DFT results

ZrTi2PbO6 (space group R32) / DFT (r2SCAN) / calculated band gap 0.00 eV
SmVC2 (space group P63/mmc) / DFT-PBE / cell parameter a 3.413 angstrom / unit-cell parameter c 10.14 angstrom